{"formula": "H₂ on the fully Si–H terminated Si(110) surface", "case": "coverage 0.80 per nm², intact", "xc": "r2SCAN+rVV10", "remark": "not checked against measurements", "binding energy to the surface (negative if bound) [eV]": -0.03}